Computed values

non-crystalline InGaZnO4 formed by cooling at 270 kelvin per picosecond, Zn atom (bonded to 4 O; 3.45 Å from the defect) at an O vacancy (charge 0; the missing O was bonded to 1 In, 1 Ga and 1 Zn; nearest metals Ga at 1.6 Å, In at 2.4 Å, Zn at 2.5 Å, Zn at 2.8 Å and In at 3.0 Å) / r²SCAN (remark: not checked against measurements; a learned potential made the glass; it may ionize in a larger cell; with the core hole its sign may differ) / initial-state Zn 1s binding-energy shift (relative to its element's mean in the defect-free film): 0.03 eV / initial-state Zn 1s binding-energy shift (relative to the same atom without the defect): 0.02 eV